Simulation summary

At the DFT-HSE06 level, Si on B's site next to interstitial H in BN in F-43m (charge +1, spin 1/2, about C3v symmetry) (remark: this charge is never the stable one) shows a summed spin population Σρ(B) of 0.10 electrons, a summed spin population Σρ(H) of 0.47 electrons, a summed spin population Σρ(N) of 0.40 electrons and a summed spin population Σρ(Si) of 0.03 electrons.